Computed values

* InGaZnO4 in the amorphous phase, O atom (bonded to 2 In and 2 Ga; 3.79 Å from the defect) at interstitial H (charge -1; as a hydroxyl; nearest metals Ga at 2.4 Å, Zn at 2.7 Å, In at 2.7 Å, Ga at 2.9 Å and Ga at 3.0 Å): r²SCAN (remark: not checked against measurements; a learned potential made the glass; metals trap two of the electrons, and in HSE06 such forms are almost never as stable as charge +1; includes a lasting rearrangement of the glass; without the cell's charged background, about 0.2 eV higher per unit of positive charge; with the core hole its sign may differ) initial-state ΔBE(O 1s) vs. the O mean in the defect-free film 0.44 eV, initial-state oxygen 1s core-electron binding energy minus that of the same atom without the defect -0.06 eV